* Al$_3$InP$_2$As$_2$ in Pm, +1.6% isotropic strain within the (001) plane: GFN1-xTB (tight binding) energy relative to the unstrained structure 4.069 meV atom⁻¹, mean biaxial stress (tension positive) 1.768 GPa
* ordered HgTe$_{0.25}$Se$_{0.75}$ in P$\bar{4}$3m, +2% isotropic strain within the (001) plane: DFT (PBEsol) energy relative to the unstrained structure 2.444 meV atom⁻¹, mean biaxial stress (tension positive) 0.698 GPa
* In2PSb in P3m1, -0.5% biaxial strain in the (11-20) plane: MACE-MPA-0 (machine-learned potential) energy relative to the unstrained structure 0.396 meV atom⁻¹, mean biaxial stress (tension positive) -0.406 GPa
* ordered GeS$_{0.5}$Se$_{0.5}$ in Pmn2$_1$, +2.4% shear, axes [100] and [001]: DFT (PBE) (remark: doubtful: it includes the strain energy of another functional's geometry) energy relative to the unstrained structure 1.281 meV atom⁻¹
* Mn2PAs in Pmc21, +0.75% biaxial strain in the (001) plane: SevenNet-0 (machine-learned potential) energy relative to the unstrained structure 0.642 meV atom⁻¹, mean biaxial stress (tension positive) 1.072 GPa
* ordered Mg$_{0.5}$Zn$_{0.5}$O in P3m1, -0.75% isotropic strain within the (0001) plane: PBEsol+D3(BJ) energy relative to the unstrained structure 0.748 meV atom⁻¹, mean biaxial stress (tension positive) -1.484 GPa
* W$_3$GeSi$_5$ in Fmm2, +1.5% isotropic strain within the (001) plane: PET-MAD-S 1.6 (machine-learned potential) energy relative to the unstrained structure 7.963 meV atom⁻¹, mean biaxial stress (tension positive) 6.044 GPa
* SnGeSeTe in R3m, uniaxial [0001] strain of +2%: DFT (PBE) energy relative to the unstrained structure 0.902 meV atom⁻¹, tension-positive uniaxial stress 0.501 GPa
* TiBr4 in C2/c, +2.4% biaxial strain in the (001) plane, other dimensions held: PET-MAD-S 1.6+D3(BJ) (machine-learned potential) energy relative to the unstrained structure 2.347 meV atom⁻¹, mean biaxial stress (tension positive) 0.477 GPa
* NbTaLi$_2$O$_6$ in R3, uniaxial [0001] strain of -1.5%: PET-MAD-S 1.6 (machine-learned potential) energy relative to the unstrained structure 1.547 meV atom⁻¹, tension-positive uniaxial stress -3.103 GPa
* Sr$_2$BaGe$_3$O$_9$ in P4/mmm, +1.5% isotropic strain within the (110) plane: PET-OMAD-S (machine-learned potential) energy relative to the unstrained structure 6.142 meV atom⁻¹, mean biaxial stress (tension positive) 5.628 GPa
* BaCaTi₂O₆ in Fm3̄m, cubic, (001) biaxial strain, ε_∥ = +2.4%, ε_⊥ = 0: rigid-ion Morse (force field) energy relative to the unstrained structure 15.20 meV atom⁻¹, mean biaxial stress (tension positive) 7.814 GPa
* antimony(III) telluride in R$\bar{3}$m, uniaxial [11$\bar{2}$0] strain of -1.5%: PET-OMAD-S+D3(BJ) (machine-learned potential) energy relative to the unstrained structure 0.724 meV atom⁻¹, tension-positive uniaxial stress -0.516 GPa
* ordered CdS$_{0.5}$Se$_{0.5}$ in P$\bar{6}$m2, (0001)-plane biaxial strain: +2.4%, cell clamped out of plane: SevenNet-0 (machine-learned potential) energy relative to the unstrained structure 10.23 meV atom⁻¹, mean biaxial stress (tension positive) 2.857 GPa
* SiC$_3$ in P$\bar{4}$m2, +4.5% isotropic strain within the (001) plane: PET-MAD-S 1.6+D3(BJ) (machine-learned potential) energy relative to the unstrained structure 56.36 meV atom⁻¹, mean biaxial stress (tension positive) 23.72 GPa
* trigonal selenium in P3$_2$21, (11$\bar{2}$0)-plane biaxial strain: +3.6%, cell clamped out of plane: PBE+D3(BJ) energy relative to the unstrained structure 16.33 meV atom⁻¹, mean biaxial stress (tension positive) 2.801 GPa
* HfZrO4 in Pc, -2% uniaxial strain along [010]: AM05 energy relative to the unstrained structure 4.403 meV atom⁻¹, tension-positive uniaxial stress -6.046 GPa
* BiSb3Se3Te3 in R3m, -2.25% biaxial strain in the (001) plane: r²SCAN+D3(BJ) energy relative to the unstrained structure 8.644 meV atom⁻¹, mean biaxial stress (tension positive) -2.074 GPa
* AlGaInScO$_6$ in R3, +1.5% isotropic strain within the (0001) plane: DFT (PBE) energy relative to the unstrained structure 5.693 meV atom⁻¹, mean biaxial stress (tension positive) 5.832 GPa
* Sc$_2$GaInN$_4$ in R3m, +1.5% isotropic strain within the (0001) plane: CHGNet 0.3.0 (machine-learned potential) energy relative to the unstrained structure 3.326 meV atom⁻¹, mean biaxial stress (tension positive) 2.379 GPa
* Pa3Sb4 in I-43d, +1% uniaxial strain along [110]: MACE-MPA-0 (machine-learned potential) energy relative to the unstrained structure 0.820 meV atom⁻¹, tension-positive uniaxial stress 0.968 GPa
* lead(II) oxide, ultrathin sheet, in-plane strain: +1%, biaxial: DFT (PBEsol) energy relative to the unstrained structure 0.950 meV atom⁻¹, mean in-plane stress (σ$_{xx}$ + σ$_{yy}$)/2 (negative in compression) 0.544 N/m
* ZnCu$_2$O$_4$ in I4$_1$/amd, -0.5% isotropic strain within the (100) plane: MACE-MPA-0+D3(BJ) (machine-learned potential) energy relative to the unstrained structure 0.296 meV atom⁻¹, mean biaxial stress (tension positive) -0.841 GPa
* tellurium-I, uniaxial [0001] strain of +3.6%: PBE+rVV10L energy relative to the unstrained structure 6.697 meV atom⁻¹, tension-positive uniaxial stress 1.871 GPa